Simulation summary

| crystal | symmetry | theory | remark | alloy formation enthalpy from the P1 parent compounds AlSeH and AlSH [meV/atom] |
|---|---|---|---|---|
| Al$_{2}$SeSH$_{2}$ | P1 | optB88-vdW | doubtful: the cell and its end members may not have kept one structure | 2.986 |